Calculated properties

Crystal	Case	Functional	Bader charge of the reacting N atom at the transition state [e]	Bader charge of the reacting H atom at the transition state [e]	Bader charge of the reacting Si atom at the transition state [e]
H-precovered GaN(0001̄)	reaction SiH2(g) + H* → SiH3* (insertion in a surface bond) at a surface N atom, 0.75 ML H coverage, 1.05 nm² surface cell	r2SCAN+rVV10	-1.59	-0.05	1.81